Calculated properties

orthorhombic Zr₃Pd₅AuAl₃ (space group Imm2) / r2SCAN+SOC (remark: doubtful: it includes the strain energy of another functional's geometry) / ΔE_mix vs. Fm3̄m ZrAu₂Al and Fm3̄m ZrPd₂Al -2.347 meV per atom